DFT results

When a sheet of Ti2Sn2S4Te3Se is calculated with MACE-MPA-0 (machine-learned potential), the ΔE_mix vs. isostructural 2D TiSnS2Se2 and 2D TiSnS2Te2 is -0.794 meV atom⁻¹.

When a sheet of Ti2Sn2S4TeSe3 is calculated with MACE-MPA-0 (machine-learned potential), the ΔE_mix vs. isostructural 2D TiSnS2Se2 and 2D TiSnS2Te2 is 5.382 meV atom⁻¹.